HSE06 on r²SCAN geometries predicts that an O atom (bonded to 1 Ga and 2 Zn; 2.67 Å from the defect) at an O vacancy holding two H (charge 0; as two H on metals; the missing O was bonded to 1 In and 3 Zn; nearest metals Zn at 1.8 Å, In at 2.1 Å, Zn at 2.1 Å, Zn at 2.6 Å and Zn at 3.5 Å) in non-crystalline In–Ga–Zn oxide with [In]:[Ga]:[Zn] = 1:1:2 (remark: such values missed their lab check; a learned potential made the glass) has an oxygen-17 quadrupolar coupling C_Q of 4.96 MHz.
LAK ΔSCF on r²SCAN geometries gives an O atom (neighbours Ga at 1.85 Å (which has 4 O), Zn at 1.90 Å (4 O), Ga at 2.09 Å (5 O); 3.48 Å from the defect) at an O vacancy (charge +2; the missing O was bonded to 3 Ga; nearest metals Ga at 1.7 Å, Ga at 1.9 Å, Zn at 3.1 Å, Zn at 3.3 Å and Ga at 3.4 Å) in amorphous In-Ga-Zn oxide (In:Ga:Zn = 1:3:2) (remark: not checked against measurements; a learned potential made the glass; includes a lasting rearrangement of the glass; without the cell's charged background, about 0.2 eV higher per unit of positive charge) an O 1s core-level binding energy shift relative to the O average in the defect-free film of -0.53 eV.
ωB97M-V//ωB97X-D3(BJ) predicts that the gas-phase dissociative ionization e⁻ + AlCpH2 → AlH2 + Cp⁺ + 2 e⁻ (remark: not checked against measurements) has a reaction threshold energy from thermochemistry at 0 K of 11.82 eV.
a collision-limit estimate on ωB97M-V//PBE0-D3(BJ) gives the gas-phase reaction BCl2(OPh) → BCl2 + OPh (remark: not checked against measurements) an upper-bound log10 k(p→∞) at 200 °C, with k in s⁻¹ of -34.6, an upper-bound log10 k(p→∞) at 300 °C, with k in s⁻¹ of -25.2 and an upper-bound log10 k(p→∞) at 400 °C, with k in s⁻¹ of -18.5.
transition-state theory on rev-vdW-DF2//r²SCAN+rVV10 gives H2O adsorbed on a full inhibitor layer of butylphosphonic acid (bound by BuPO3H2 + OH* → PC4H10O3* + H2O; 5.4 per nm²) on amorphous Al2O3 with 7.2 OH per nm² (1.11 nm² cell) (remark: r2SCAN+rVV10 missed its lab check on layers' densities and losses; one patch of a glass that a learned potential made; the reference surface relaxed to a lower form; the slab has a lower form) a log10 of the molecular desorption rate constant in s⁻¹ at 150 °C of 12.7.
HSE06 on r²SCAN geometries gives an O atom (bonded to 2 In and 2 Zn; 2.83 Å from the defect) at an O vacancy (charge 0; the missing O was bonded to 1 In, 1 Ga and 2 Zn; nearest metals Ga at 1.7 Å, In at 1.8 Å, Zn at 1.9 Å, Zn at 2.8 Å and Zn at 2.9 Å) in non-crystalline In–Ga–Zn oxide with [In]:[Ga]:[Zn] = 5:1:6 (remark: such values missed their lab check; a learned potential made the glass) an oxygen-17 quadrupolar coupling C_Q of 2.34 MHz.
r²SCAN+rVV10 predicts that HF adsorbed on Br-terminated Si(100)-(2×1) with one Br per dimer atom (molecular adsorption, coverage 0.85 nm⁻²) has a surface deformation energy of 0.06 eV, an E(adsorbate in adsorbed geometry) − E(relaxed free adsorbate) of 0.02 eV, an adsorbate-surface interaction energy E_int at the adsorbed geometry of -0.33 eV, a nonlocal correlation contribution to the adsorption energy (dispersion) of -0.13 eV, a zero-point energy change upon adsorption (ΔZPE) of 0.05 eV and a harmonic wavenumber of the highest-frequency adsorbate mode of 3571 1/cm.
scalar-relativistic r²SCAN predicts that a single gas-phase pair of neutral K and Sn atoms (ΔE = E_pair − ΣE_atom, lowest electronic state identified) (remark: not checked against measurements) has an E_int at R = 2 Å of 4.229 eV, an E_int at R = 2.2 Å of 1.849 eV, an E_int at R = 2.4 Å of 0.229 eV, an E_int at R = 2.6 Å of -0.719 eV and an E_int at R = 2.8 Å of -1.236 eV.
B2GP-PLYP-D3(BJ)//ωB97X-D3(BJ) predicts that the process H₂CS(g) + e⁻ → HCS(g) + H⁺(g) + 2e⁻ (remark: not checked against measurements) has a reaction threshold energy from thermochemistry at 0 K of 17.38 eV.
rev-vdW-DF2 predicts that the decomposition of surface-bound CH₃C(CH₂)N to surface-bound CH₃C(CH)N and hydrogen adatom on Mo(111) (remark: this method missed its lab check) has an intrinsic activation energy of the surface step, from the adsorbed reactant of 0.26 eV.
DD-RSH-CAM gives Rh on the Ge site (RhGe) in GeSi₃ (P4̄m2) (ordered alloy) (remark: less sure for a partly filled d or f shell; this method missed its lab check) a (0/+) level relative to the valence band maximum of 0.42 eV, a (0/+) level's depth below the conduction band minimum of 0.47 eV, a (−/0) level relative to the valence band maximum of 0.70 eV and a (−/0) level's depth below the conduction band minimum of 0.20 eV.
ωB97M-V//ωB97X-D3(BJ) gives gaseous Ru(CO)3(CNMe) (name: tricarbonyl(methyl isocyanide)ruthenium) a weight of Ru-centered 4d orbitals in the vertical-ionization hole orbital of 64 %, a weight of C-centered 2p orbitals in the vertical-ionization hole orbital of 14 %, a weight of O-centered 2p orbitals in the vertical-ionization hole orbital of 11 %, a weight of C-centered 2s orbitals in the vertical-ionization hole orbital of 6 % and a root-mean-square radius of the orbital emptied on vertical ionisation of 1.7 Å.
LAK on r²SCAN geometries predicts that an O atom (bonded to 1 In, 1 Ga and 1 Zn; 2.95 Å from the defect) at an O vacancy holding two H (charge +2; as one H on metal and a hydroxyl; the missing O was bonded to 3 In and 1 Zn; nearest metals In at 2.0 Å, Zn at 2.1 Å, In at 2.3 Å, In at 2.7 Å and Ga at 3.1 Å) in non-crystalline In–Ga–Zn oxide with [In]:[Ga]:[Zn] = 4:2:3 (remark: such values missed their lab check; a learned potential made the glass) has an oxygen-17 quadrupolar coupling C_Q of 4.90 MHz.
B2GP-PLYP-D3(BJ)//ωB97X-D3(BJ) predicts that the gas-phase ion-pair formation e⁻ + SnH(NMe2) → Sn(NMe2)⁺ + H⁻ + e⁻ (remark: not checked against measurements) has a reaction threshold energy from thermochemistry at 0 K of 8.36 eV.
HISS predicts that the Cl_O defect in a-In-Ga-Zn-O with a cation ratio of In:Ga:Zn = 3:1:1 (site mean) (remark: a learned potential made the glass; not checked against measurements; some sites trap no further electrons; some of its traps are shallow in r2SCAN, and may ionise in a larger cell) has a (−/+) level's depth below the conduction band minimum of -0.82 eV.
harmonic transition-state theory on r²SCAN+rVV10//rev-vdW-DF2 gives the reaction W((CH3)3CN)2* → W((CH3)3CN)* + (CH3)3CN* on W(110) (remark: the same calculation in rev-vdW-DF2 missed its lab check on barriers; no saddle, and the path may rise further) a 200 °C forward rate constant, log10(k/s⁻¹) of 4.9, a 300 °C forward rate constant, log10(k/s⁻¹) of 6.2 and a 400 °C forward rate constant, log10(k/s⁻¹) of 7.2.